compound  space group  system  method  remark  result  experiment
Al3GaIn3Sb7  R3m  -  PET-MAD-S 1.6 (machine-learned potential)  -  elastic stiffness coefficient c44 21.15 GPa; Poisson's ratio νH in the Hill approximation 0.282; empirically predicted hardness HV 3.587 GPa; isotropic aggregate VP 3.941 km s⁻¹; speed of sound (shear waves, polycrystal) 2.171 km s⁻¹; elastic Debye temperature θD 227.6 K  -
Au2BaP4  Fddd  -  PET-MAD-S 1.6 (machine-learned potential)  without LO-TO splitting  highest-frequency Γ mode without LO–TO splitting 444 cm⁻¹  -
CsK2ScP2O8  P-3m1  -2.4% uniaxial strain along [11-20]  r2SCAN  -  unit-cell edge length a 5.491 Å; unit cell dimension c 7.971 Å; ρ 3.610 g/cm^3; ⟨dNN⟩ 1.860 Å; shortest center-to-vertex distance in the Sc coordination polyhedron 2.078 Å; longest Sc bond length in the first coordination shell 2.106 Å  unstrained CsK2ScP2O8 (glaserite type, P-3m1): a = 5.484, c = 7.916 Å
PtCoY2C  P4/mmm  -  optB88-vdW  -  volume per atom 17.6 Å^3/atom  -
AgPtW  P4/nmm  ε_biax = -1.2% in the (001) plane  PET-OMat-S (machine-learned potential)  -  ΔE vs. the undeformed cell 4.888 meV atom⁻¹; average in-plane stress (σxx + σyy)/2 (tensile > 0) -4.058 GPa  -
ZnMg4S3Se2  R3m  ε_biax = -0.5% in the (0001) plane  PBEsol  -  calculated smallest valence-to-conduction band gap at the same k-point 2.128 eV  -
GaNiTi  P-62m  ε_biax = +0.5% in the (10-10) plane  PBEsol  without LO-TO splitting  highest-frequency Γ mode without LO–TO splitting 271 cm⁻¹  -
Sn4Cs4Br5Cl7  Pm  -  HSE06  -  enthalpy of formation -1.43 eV atom⁻¹  -
GaZnTiMg  Pmmm  -  AM05  -  volume per atom 15.8 Å^3/atom  -
CuAuIn4  P4/mmm  -  WC  -  DOS within ~0.2 eV of EF 0.344 states/eV per atom  -
PdPtRhSc  Pmmm  -  HSE06  -  calculated bandgap 0.00 eV  -
NbNi5  Cmmm  -  r2SCAN  doubtful: the average over energy may be far from the value at the Fermi level itself, and can even change the other way  DOS within ~0.2 eV of EF 0.835 states/eV per atom  -